Q: What does r2SCAN give for Li3In (Fm-3m)?
A: The density of states within about 0.2 eV of the Fermi level is 0.379 states/eV per atom, the mean Fermi velocity is 8.962 10⁵ m/s, the shear modulus (Hill average) is 15.26 GPa, the Young's modulus (Hill average) is 38.14 GPa, the elastic constant C11 is 33.51 GPa and the elastic constant C12 is 21.36 GPa.

Task: estimate the LDA result for TiMoN2 (P6_3/mmc).
Answer: density 7.526 g/cm³, mean distance to the nearest neighbour 2.127 Å, lattice constant a 2.821 Å and lattice constant c 11.00 Å

Q: What does PBE+U give for Gd2Pr3Ni2 (C2/c)?
A: The volume is 27.7 Å³ per atom.

Q: What does r2SCAN give for Pb2TiSnO6 (P4/mmm) (remark: doubtful: it includes the strain energy of another functional's geometry)?
A: The energy of formation is -2.02 eV per atom.

Q: What does PBE give for Ta3NbC2N2 (P3m1) (+2% axial strain in the [0001] direction)?
A: The lattice constant a is 3.240 Å, the lattice constant c is 12.05 Å, the density is 10.43 g/cm³, the mean distance to the nearest neighbour is 2.059 Å, the shortest distance from Ta to its first shell of neighbours is 2.048 Å and the longest distance from Ta to its first shell of neighbours is 2.115 Å.

Q: What does PBEsol give for Zn4VN4 (P-43m) (under an applied pressure of 5 GPa)?
A: The volume is 11.2 Å³ per atom.

Q: What does LDA give for Hf2Au (I4/mmm)?
A: The density of states within about 0.2 eV of the Fermi level is 0.379 states/eV per atom and the mean Fermi velocity is 4.790 10⁵ m/s.

Q: What does PBE give for Ta2WPtSi4 (Pm) (+1.5% uniaxial strain along [010], other dimensions held)?
A: The theoretical band gap is 0.00 eV.

Task: estimate the PW91 result for In3GaP4 (P-43m) (-2% biaxial strain in the (001) plane).
Answer: hole mass (harmonic mean over directions) 0.164 m_e

Q: What does PBE+U give for La2CrFeO6 (P21/c)?
A: The energy of formation is -3.03 eV per atom.

Task: estimate the PBE result for aluminum monophosphide (AlP) (R-3m).
Answer: density 2.244 g/cm³, mean distance to the nearest neighbour 2.320 Å, lattice constant a 3.881 Å, lattice constant c 19.73 Å and mean distance from the Al site to its 4 nearest neighbours 2.453 Å
When AlP (F-43m) is measured, the density is 2.42 g/cm³.

Q: What does HSE06 give for Mg2Zn2Si4P3N5 (P1) (-2% axial strain in the [100] direction)?
A: The theoretical band gap is 2.44 eV.